Simulation summary

compound & space group & method & formation enthalpy [eV atom⁻¹] \\
\hline
Pd2SiGe5P4 & P1 & GGA-PBEsol & -0.23 \\